Simulation summary

P63/mmc Ti3SiC2(0001) on Fm-3m CoSi2(110), fit 3 | r2SCAN+rVV10 | work of separation: 4.59 J/m² | shortest distance across: 2.40 Å | contact potential: -0.226 eV
Rh (100)/Ba2PdF6 (100) | r2SCAN+rVV10 (remark: this method failed a lab check: work of separation) | work of separation: 0.944 J/m²
Sr4As2O (001)/RbGeI3 (110) | r2SCAN+rVV10 | work of separation: 0.267 J/m² | shortest distance across: 3.25 Å | interface dipole: -0.772 eV
Nb (100)/Zr3GeO8 (001) | r2SCAN+rVV10 (remark: this method failed a lab check: work of separation) | work of separation: 3.22 J/m²
NbSb2 (001)/ScPt (110) | r2SCAN+rVV10 | work of separation: 2.41 J/m² | shortest distance across: 2.61 Å | contact potential: 0.0860 eV
AgYTe2 (101)/SnSe (100) (Pnma), fit 2 | r2SCAN+rVV10 | work of separation: 0.276 J/m² | shortest distance across: 3.24 Å | interface dipole: 0.00722 eV
Fddd Sc2S3(001) on P-3m1 SrMg2As2(0001) | r2SCAN+rVV10 | work of separation: 0.748 J/m² | shortest distance across: 2.44 Å | interface dipole: 0.481 eV
Li (100)/Mo5Ge3 (100) | r2SCAN+rVV10 | work of separation: 2.01 J/m² | shortest distance across: 2.44 Å | contact potential: -1.07 eV